{"compound": "Mg₂CdHgSe₄ (magnesium cadmium mercury selenide)", "space_group": "#8", "method": "PET-OMAD-S (machine-learned potential)", "mixing energy relative to Cd₃HgSe₄ and Mg₃HgSe₄ in the R3m structure [meV/atom]": 1.540}